Calculated properties

[PET-MAD-S 1.6+D3(BJ) (machine-learned potential)] Re2SSe3 (P-1): modulus of rigidity (Hill average) = 27.54 GPa, E_VRH = 68.67 GPa, isotropic Poisson ratio (VRH) = 0.247
[r²SCAN] L12 AgPt3 (Pm-3m), Zr substitutional on Pt, on 1 of 24 sublattice sites (remark: doubtful): substitutional energy = -3.48 eV
[r²SCAN] Pd2InGa (P63/mmc), (10-10) surface, 10.8 Å film: mean density of states in a window of roughly ±0.2 eV centred on EF = 0.361 states/eV per atom
[LAK] Mo4AlGeC2 (P-6m2), neutral Mo vacancy (site 1 of 2), 32-atom cell, from the pure elements (remark: doubtful: it includes the strain energy of another functional's geometry): formation energy = 0.54 eV
[N12] Ru3Sb2Ti2 (11-20) surface (R3m), 4.4 Å thin film: VBM depth below vacuum = 3.83 eV
[r2SCAN+SOC] CuRh4Zr5 (110) surface (P4/mmm), 9.3 Å thin film (remark: doubtful: it includes the strain energy of another functional's geometry): surface energy γ = 1.54 J m-2
[HSE12] IrMo3RuW3 (R3), Cu substitutional on Ir, on 1 of 4 sublattice sites: mean density of states in a window of roughly ±0.4 eV centred on EF = 0.666 states/eV per atom
[r²SCAN] Ge3Sn (C2): mean density of states in a window of roughly ±0.4 eV centred on EF = 0.038 states/eV per atom
[r2SCAN+SOC] Hf2ScSi2 (P4/mbm): mean density of states in a window of roughly ±0.2 eV centred on EF = 0.839 states/eV per atom
[r²SCAN] Fe2Zr3Si4 (C2/m), (010) surface, 7.8 Å film: surface energy γ = 1.91 J m-2
[HSE] CaAuBi (Cmc21), Ge substituting for Bi, 1 in 8: mean density of states in a window of roughly ±0.4 eV centred on EF = 0.119 states/eV per atom
[OFR2] AsGa4InP4 (R3m), neutral P-on-Ga antisite defect (site 4 of 4), supercell size: 30 atoms, reference: pure elements (remark: doubtful: it includes the strain energy of another functional's geometry): formation energy = 2.75 eV
[HSE] LaPd4In2 (I4/mmm), (101) surface, 13.1 Å film (remark: doubtful: it includes the strain energy of another functional's geometry): surface energy γ = 1.05 J m-2
[r²SCAN] Ti5NbAl2C4 (P3m1): mean density of states in a window of roughly ±0.4 eV centred on EF = 0.319 states/eV per atom
[vdW-DF2] IrO5Ti2 (001) surface (C2/m), 9.7 Å thin film (remark: doubtful: it includes the strain energy of another functional's geometry): surface energy γ = 1.16 J m-2
[DFT-LDA] TiCuAl (P-6m2), (11-20) surface, 10.5 Å film (remark: doubtful: it includes the strain energy of another functional's geometry): surface energy γ = 2.12 J m-2
[r2SCAN+D4] double perovskite BiLuO6Sr2 (010) surface, 8.9 Å thin film: surface energy γ = 1.41 J m-2
[r²SCAN] O8Si3W (Immm) (remark: doubtful: the gap is so narrow that the bands may be inverted): mh* (harmonic average over directions) = 1.395 m_0
[HSE] EuSn2Zn2 (100) surface (P4/nmm), 4.5 Å thin film (remark: doubtful: it includes the strain energy of another functional's geometry): surface energy γ = 0.65 J m-2
[OFR2] O3Re (10-10) surface (P6/mmm), 15.4 Å thin film (remark: doubtful: it includes the strain energy of another functional's geometry): surface energy γ = 1.07 J m-2
[HISS] HgPbSn2Te4 (P2/m), neutral Te-on-Sn antisite defect (site 1 of 2), supercell of 32 atoms: mean density of states in a window of roughly ±0.4 eV centred on EF = 0.234 states/eV per atom
[HSE] Ba2CuGe4Pt3 (P-4m2), neutral Ge-on-Pt antisite defect (5-fold site), supercell of 30 atoms: mean density of states in a window of roughly ±0.4 eV centred on EF = 0.388 states/eV per atom
[SevenNet-l3i5 (machine-learned potential)] Ag3CuSi2Te8Zn2 (C2): modulus of rigidity (Hill average) = 14.19 GPa, E_VRH = 37.99 GPa, highest Γ-point phonon frequency of the simulation cell = 318.7 cm^-1, energy of mixing ΔE_mix (reference states: Cu2ZnSiTe4 and Ag2ZnSiTe4, both in space group I-42m) = 4.952 meV atom⁻¹, isotropic Poisson ratio (VRH) = 0.338, longitudinal wave velocity of the polycrystalline aggregate = 3.235 km/s
[SG4] Be4CdZn3Te8 (P3m1): formation energy = -0.28 eV atom⁻¹
[HSE] CoCuNi4 (101) surface (P4/mmm), 9.6 Å thin film (remark: doubtful): work function Φ = 4.16 eV
[HSE] Cd3HgTe4 (11-20) surface (P3m1), 11.5 Å thin film: calculated Eg = 1.85 eV; vs experiment: Cd0.75Hg0.25Te (alloy, F-43m): optical gap = 1.03 eV (film, electrodeposited, annealed at 300 C, optical absorption)
[HSE] GeSi5 (Pmn21), Ga substitutional on Ge, on 1 of 4 sublattice sites: substitutional energy = 0.86 eV
[SG4] CaNb2O6 (C2/m): calculated Eg = 3.78 eV
[WC] Ba4Sr2N3H3 (C2/m): calculated Eg = 1.72 eV
[HSE] AlCu2Ni (I-4m2), neutral Al-on-Ni antisite defect, supercell size: 32 atoms, reference: pure elements (remark: doubtful: it includes the strain energy of another functional's geometry): formation energy = 0.43 eV
[MACE-MPA-0+D3(BJ) (machine-learned potential)] Ca4AlGa3O10 (C2): formation energy = -2.80 eV atom⁻¹
[PBEsol+DMFT] BaGe2IrRu (100) surface (I-4m2), 12.8 Å thin film: largest lasting magnetic moment of any d shell in the paramagnetic regime = 0.182 μB, largest unscreened (instantaneous) d-shell local moment = 1.461 μB, ratio of the quasiparticle effective mass to the band mass = 1.085